DFT results

HSE06 predicts that Sc incorporated on the Zr sublattice in ZrO2 (space group #29) has a transition level ε(+/-) measured from the VBM of 1.07 eV and a transition level ε(+/-) measured down from the CBM of 4.43 eV.
r²SCAN gives a (0 1 1) slab of BaZn2O3 (space group #71) (outermost layer half a layer of Ba, subsurface O) an isotropic part of the surface stress tensor (positive for tension) of 1.7 N/m.